Calculated properties

crystal  space group  case  functional  strain at the best simple match to GaN(0001) [%]  strain at the best match to GaN(0001) that keeps its symmetry [%]  strain at the best simple match to GaN(0001) that keeps its symmetry [%]  smallest cell that fits GaN(0001) within 2% [Å²]
Ga6ON5  P3m1, No. 156  substrate: GaN(0001)  r2SCAN  0.7  0.7  0.7  9